DFT results

| Formula | Space group | Case | Method | Remark | Result |
|---|---|---|---|---|---|
| (0001) Hf6In2N surface | P-3m1 | film 10.2 angstroms in thickness | r2SCAN+SOC | - | work function φ 4.3 eV |
| RuPd7 | Fm-3m | substitutional Mo on the Ru site, 1 out of 4 | DFT (PBEsol) | doubtful | mean density of states in a window of roughly ±0.4 eV centred on EF 1.505 states/eV per atom; net spin magnetisation per cell 3.6 Bohr magnetons; highest spin magnetic moment among all atomic sites 0.547 Bohr magnetons |
| Th2N2S | P-3m1 | substitutional As on the S site, 1 out of 6 | DFT (r2SCAN) | doubtful: the moment doesn't fit the electron count, so bands are partly filled on this k-mesh | net spin magnetisation per cell 0.838 Bohr magnetons; highest spin magnetic moment among all atomic sites 0.261 Bohr magnetons |
| (11-20) Fe3Co2Ni surface | P3m1 | film 7.3 angstroms in thickness | DFT (LDA) | not the ground state | mean density of states in a window of roughly ±0.2 eV centred on EF 1.287 states/eV per atom; degree of spin polarisation around EF -44.28 %; highest spin magnetic moment among all atomic sites 2.982 Bohr magnetons |
| Sr8TeSe3H8 | C2/m | - | DFT (r2SCAN) | - | formation energy referenced to the I4/mmm phases of Sr2TeH2 and Sr2SeH2 6.761 meV/atom |
| PdNiPtSi2 | Pmc2_1 | - | hybrid DFT (HSE06) | - | calculated energy band gap 0.0 eV |
| Cr2GaC MAX phase | - | substitutional Zr on the Ga site, 1 out of 8 | hybrid DFT (HSE06) | doubtful: it includes the strain energy of another functional's geometry | substitution energy -0.2 eV |
| NiAs-type AlAs | P63/mmc | - | hybrid DFT (HSE06) | - | mean density of states in a window of roughly ±0.4 eV centred on EF 0.157 states/eV per atom |
| (010) CdHg2Zn2Se5 surface | Imm2 | film 4.2 angstroms in thickness | DFT (PBEsol) | - | ionisation energy 5.3 eV |
| Mo3Se3I | R-3 | neutral missing I atom, 28-atom supercell, referenced to the pure elements | r2SCAN+SOC | doubtful: it includes the strain energy of another functional's geometry | energy of formation 2.7 eV |
| Fe2Co5Si | Pbam | neutral Si antisite on the Fe site, 32-atom supercell, referenced to the pure elements | DFT (r2SCAN) | - | energy of formation -0.6 eV |
| (001) CaPdIn2 surface | Cmcm | film 7.7 angstroms in thickness | hybrid DFT (HSE06) | doubtful | mean density of states in a window of roughly ±0.2 eV centred on EF 0.493 states/eV per atom |
| Li3CeBiAs | C2/m | - | DFT (PBEsol) | - | density 6.079 g/cm^3; mean nearest-neighbour (NN) spacing 2.712 Å; unit-cell edge length a 16.10 Å; b-axis lattice constant 4.416 Å; c 7.739 Å; conventional unit-cell parameter β 118.0 degrees |
| Sr3AuIn3Ge2 | P-62m | - | PET-OMAD-S (machine-learned potential) | without LO-TO splitting | maximum zone-center phonon frequency (no LO-TO splitting) 152 cm⁻¹ |
| Ta7NbC4 | P3m1 | substitutional Cl on the C site (site 4 of 4), 1 out of 16 | r2SCAN+SOC | - | substitution energy 4.9 eV |
| (11-20) Hf3NbC2Si2 surface | P3m1 | film 6.4 angstroms in thickness | hybrid DFT (HSE06) | - | work function φ 3.3 eV |
| chalcopyrite CuBSe2 | - | substitutional P on the Cu site, 1 out of 8 | DFT (PBEsol) | - | substitution energy 2.9 eV |
| In8Bi3P5 | C2 | - | DFT (PBEsol) | - | volume per atom 31 Å^3/atom |
| (11-20) FrLuS2 surface | R-3m | film 7.9 angstroms in thickness | DFT (PBEsol) | - | surface energy per unit area 0.5 J m-2 |
| (110) AcSCl surface | F-43m | film 22.1 angstroms in thickness | hybrid DFT (HSE06) | - | electron affinity 1.4 eV |
| Cs2Rb2AgAuP2 | C2 | - | DFT (PBEsol) | - | bulk modulus B0 21 GPa |
| (010) Cd2ZnSeTe2 surface | Cm | film 6.6 angstroms in thickness | DFT (PBEsol) | - | ionisation energy 5.4 eV |
| In3B3P5As | P3m1 | substitutional Al on the In site (site 2 of 3), 1 out of 9 | r2SCAN+SOC | - | mean density of states in a window of roughly ±0.4 eV centred on EF 0.073 states/eV per atom |
| RaPbTeO6 | P312 | - | r2SCAN+rVV10 | - | volume per atom 17 Å^3/atom |